First-principles data

compound & space group & case & functional & remark & formation energy [eV] \\
\hline
HfTi₃Ge₂Si₆ & No. 5 & neutral silicon vacancy (V_Si) (next to 4 Ge, 1 Hf, 5 Si and 4 Ti), 36-atom cell, from the pure elements & MACE-MPA-0 (machine-learned potential) & - & 1.80 \\
Pt₅AlSn & No. 123 & neutral platinum antisite on the tin site (Pt_Sn), 28-atom cell, from the pure elements & AM05 & doubtful: it includes the strain energy of another functional's geometry & 2.08 \\
ZrNiCuZn & No. 216 & neutral copper vacancy (V_Cu), 32-atom cell, from the pure elements & r2SCAN-L & doubtful: it includes the strain energy of another functional's geometry & 0.16 \\
Y₄ZnSe₃ & No. 139 & neutral zinc vacancy (V_Zn), 32-atom cell, from the pure elements & SCAN+rVV10 & doubtful: it includes the strain energy of another functional's geometry & 1.48 \\
MnFe₁₅ & No. 221 & neutral iron vacancy (V_Fe) (site 1 of 4), 32-atom cell, Fe-rich & SevenNet-0 (machine-learned potential) & - & 1.40 \\
Ti3Nb2Al2C3 & R-3m & neutral C interstitial, 40-atom cell, from the pure elements & PET-MAD-S 1.6 (machine-learned potential) & - & 0.88 \\
Sr₂NiGe & No. 160 & neutral strontium vacancy (V_Sr) (site 1 of 2), 28-atom cell, from the pure elements & DFT (PBEsol) & - & 2.22 \\
Mo₅Cr₃N₈ & No. 25 & neutral molybdenum vacancy (V_Mo) (site 4 of 4), 32-atom cell, from the pure elements & hybrid DFT (HSE06) & doubtful: it includes the strain energy of another functional's geometry & -5.49 \\